| Crystal | Symmetry | Case | Theory | Remark | Result |
|---|---|---|---|---|---|
| TaN | P-6m2 | interstitial F, most stable site, F next to 3 Ta and 6 N, F taken from HF with release of H2 | RPBE on rescaled r²SCAN geometries | not checked against measurements | solution energy E_sol excluding zero-point energy 4.23 eV; energy of solution corrected for zero-point vibrations using r2SCAN frequencies 4.24 eV |
| homogeneous gas-phase silylation step GaF3 + Si2H6 → Ga(SiH3)F2 + SiH3F | - | - | CCSD(T)//ωB97X-D3(BJ) | not checked against measurements; its basis overbinds saddles with such heavy atoms, so the barrier is probably too low | enthalpy barrier at 298 K with respect to the free reactants on the singlet potential energy surface 40.0 kJ mol⁻¹ |
| amorphous SiO2 with 4.1 OH per 100 Å² of surface | - | reaction O-H* + AlCl3 → O-AlCl2* + HCl at a full inhibitor layer of (dimethylamino)trimethylsilane (bound by SiMe3(NMe2) + H* → SiC3H9* + C2H7N; 2.8 per nm²), supercell area 1.45 nm², p_gas = 10 Pa | transition-state theory on r²SCAN+rVV10 | not checked against measurements; one patch of a glass that a learned potential made; the slab has a lower form; with estimated vibrations | log10(A / s⁻¹) for the reaction from the adsorbed state at 250 °C 13.1; log10 of the forward rate constant from the adsorbed state (s⁻¹) at 250 °C 0.9 |
| indium(III) phosphide | F-43m, cubic | substitutional C on the P sublattice at an anti-phase boundary on (110), laterally displaced from the ideal structure, net charge -1 e (e > 0) | r2SCAN | not checked against measurements; the reference site may not be converged | ΔE_seg (site adjacent to the fault plane, nearest position, negative = segregation favored) -0.183 eV |
| aqueous-phase scission of the Si-O linkage by HF with H3O⁺ in the Si(CH3)(OH)2-OSi(OH)3 cluster representing a low-κ organosilicate dielectric | - | microsolvated by 3 additional H2O, c(preassociated etchant) = 1 mol/L, associative path | PBE0-D3(BJ)/SMD//B3LYP-D4 | this method missed its lab check; the change with temperature is unreliable | per-bond log10 TST rate (rate in s⁻¹) for 1 M preassociated etchant at T = 80 °C 2.7 |
| HfO2 glass | - | one He atom, at one cell's limiting aperture, a ring window of 3 Hf and 3 O atoms, centered 1.62 Å from the closest atom of the undeformed glass, nearest contact He–O 1.94 Å | PBE0-D3(BJ) on r²SCAN+rVV10 geometries | not checked against measurements; a learned potential made the glass | bottleneck energy of the easiest permeation path through the glass, relative to the permeant in vacuum 2.16 eV; migration barrier from the lowest-energy site to the highest saddle point on the most favorable path through the glass 1.58 eV |
| hydrogen transfer from adsorbed SiH2Cl to the Si-terminated (10-11) surface of hexagonal MoSi2 to form adsorbed SiHCl | - | - | r²SCAN+rVV10//rev-vdW-DF2 | the same calculation in rev-vdW-DF2 missed its lab check; a pose with a barely broken bond is lower; no saddle, as the path falls straight to the products; the top lies below the separated reactants or products | forward barrier on the proposed reaction coordinate, measured from the adsorbed reactant -0.10 eV |
| gas-phase dissociative ionization e⁻ + Ni(OMe)2 → Ni(OMe) + OCH3⁺ (rearranged) + 2 e⁻ | - | - | CCSD(T)//ωB97X-D3(BJ) | not checked against measurements; spin-contaminated | thermodynamic threshold (T = 0 K) 11.07 eV |
| single gas-phase pair of neutral P and Ar atoms | - | lowest potential curve found, separated-atom asymptote set to zero | scalar-relativistic Hartree-Fock | not checked against measurements | interatomic potential energy U(r) at r = 2.8 Å 0.555 eV; interatomic potential energy U(r) at r = 3 Å 0.315 eV; interatomic potential energy U(r) at r = 3.25 Å 0.153 eV; interatomic potential energy U(r) at r = 3.5 Å 0.073 eV |
| H2S on OH/H-terminated AlN(10-10), one OH per top Al and one H per top N | - | 1.08 intact molecules per nm² | RPBE-D3//r²SCAN+rVV10 | not checked against measurements; the surface is metastable, as it has a lower form | Ead (negative values indicate attraction to the surface) -0.36 eV |
| elementary step SiHF3* → SiHF2* + F* on the Ru/Si-terminated (110) surface of RuSi in the CsCl structure type | - | - | optB88-vdW//rev-vdW-DF2 | the same calculation in rev-vdW-DF2 missed its lab check; the barrier may be too low, as DFT didn't follow the whole path; it probably has a faster way to split; DFT didn't follow the whole path | transition-state energy referenced to the vapor-phase reactant 0.72 eV |
| AlCl3-adsorbed hydroxylated bixbyite Y2O3 (111) surface, 3.1 bridging OH groups/nm² | - | 0.52 intact molecules per nm² | HSE06-D3//r²SCAN+rVV10 | not checked against measurements | adsorption energy E_ads, with ½ E(Al2Cl6) as the adsorbate reference -3.64 eV |
| RhCl(CO)2 adsorbed on Rh(111) precovered with 9.9 Si per nm² | - | 1.01 nm² cell | r²SCAN+rVV10//rev-vdW-DF2 | the same calculation in rev-vdW-DF2 missed its lab check on clean surfaces; a pose with a barely broken bond is lower; an adsorbed state may be short-lived; it may split as it lands; the slab's lower magnetic state isn't used | adsorption energy, with more negative values meaning stronger binding -3.79 eV; change in adsorbate binding energy from the clean surface (positive = weakened, negative = strengthened) 0.35 eV |
| InGaZnO4 (R3m) with Nb on 25% of the Ga sites (3.1×10²¹ cm⁻³) | - | crystal with Ga and Zn in separate layers, periodic array of neutral dopants, at the undoped r2SCAN lattice, site symmetry m, no spin-orbit coupling | LAK on r²SCAN geometries | not checked against measurements; another form is close in energy, and other methods may prefer it; the band is ill-defined, so it's taken as rigid; dopant states pin the Fermi level, so the carrier count is an estimate | EF − EC 1.667 eV |
| gas-phase reaction GeCl3(OtBu) → GeCl3 + OtBu | - | - | a collision-limit estimate on ωB97M(2)//PBE0-D3(BJ) | not checked against measurements | log10 of the upper limit to the high-pressure-limit rate constant (s⁻¹) at 200 °C -21.4; log10 of the upper limit to the high-pressure-limit rate constant (s⁻¹) at 300 °C -14.2; log10 of the upper limit to the high-pressure-limit rate constant (s⁻¹) at 400 °C -9.2 |
| AsH3(ads) on Si0.5Ge0.5(100)-(2×1)-H, with two H per dimer, one on each atom | - | 0.82 intact molecules per nm² | r²SCAN+rVV10 | one random arrangement of the alloy | Bader net charge on the adsorbed molecule or its fragments -0.01 e; vacuum energy level shift on adsorption 0.00 eV |
| D022 vanadium trialuminide | - | Al3Ti-type (D0_22) monocrystal with (001) top facet, current flow in the plane of that facet and normal to [100], zero surface specularity | r²SCAN + a Boltzmann size-effect model | not checked against measurements; its bulk resistivity comes from a calculation that missed its lab check | film resistivity ρ at t = 5 nm, T = 295 K 143 μΩ cm; film resistivity ρ at t = 10 nm, T = 295 K 97.8 μΩ cm; film resistivity ρ at t = 20 nm, T = 295 K 71.4 μΩ cm |
| In in place of one Ru atom 2.3 Å below the stepped Ru(10-15) surface | - | - | RPBE on rescaled rev-vdW-DF2 geometries | the same calculation in rev-vdW-DF2 missed its lab check on pure metals | substitution energy of In for Ru (In referenced to gas-phase InH3 minus 3/2 H2, Ru to solid Ru) -0.72 eV; solute segregation energy (zero at the corresponding site 3.9 Å deep, negative where this site is more stable) 0.01 eV |
| H2 adsorbed on bare RuAl(110) | - | coverage 1.00 per nm², intact | r²SCAN+rVV10 | this method missed its lab check; partly dissociated, with a bond stretched by over 18% | Ead (negative values indicate attraction to the surface) -0.94 eV |
| amorphous indium gallium zinc oxide with an atomic ratio of In:Ga:Zn = 1:3:6 | - | Ga atom (neighbours O at 1.80, 1.85, 1.85 and 1.88 Å; nearest metal Zn at 2.94 Å; 2.54 Å from the defect) at interstitial H (charge 0; as H on metal; nearest metals Zn at 1.7 Å, Zn at 1.7 Å, Ga at 2.5 Å, Zn at 2.9 Å and In at 3.4 Å) | HSE06 on r²SCAN geometries | a learned potential made the glass; the structure isn't a minimum in HSE06; this form is never the stable one in HSE06 | integrated s spin density within the atom's PAW sphere -0.002 electrons; np↑ − np↓ within the atomic PAW sphere -0.003 electrons; on-site d spin population (PAW sphere) -0.001 electrons |
| Al0.67Sc0.33N (wurtzite), Y content 16.7% of cation sites | - | (0001) film, in-plane biaxial strain -3%, a single quasi-random Al24Sc16Y8N48 configuration | r²SCAN+rVV10 | not checked against measurements | a-axis lattice constant 3.302 Å; c lattice parameter 5.224 Å |
| gaseous NFBr | - | name: bromofluoronitrogen | ωB97X-D3(BJ) | - | harmonic vibrational frequency of mode 1 of 3 (ascending order) 354 cm⁻¹; harmonic vibrational frequency of mode 2 of 3 (ascending order) 684 cm⁻¹; harmonic vibrational frequency of mode 3 of 3 (ascending order) 1033 cm⁻¹ |
| gaseous HtBu-amd⁺ | - | doublet, cation of: N,N'-di-tert-butylacetamidine | ωB97X-D3(BJ) | - | lowest Hirshfeld group spin population ρs(CH3) 0.00; maximum Hirshfeld spin on an individual CH3 fragment 0.07; lowest Hirshfeld spin population on one C atom that bears no H 0.00; highest Hirshfeld spin population on one C atom that bears no H 0.05; Hirshfeld spin population on the N atom not bonded to H 0.69; Hirshfeld spin population on the NH group 0.03 |
| polar orthorhombic HfO2 (space group Pca2_1) with 6.25% of the cations replaced by Sc and 3.12% of the anions replaced by F | - | zero stress, single Hf30Sc2O62F2 SQS cell, homogeneous polarization switching with polar and spacer layers interchanged | r2SCAN | not checked against measurements; another path to the same state is lower | ferroelectric switching barrier 78.2 meV per formula unit |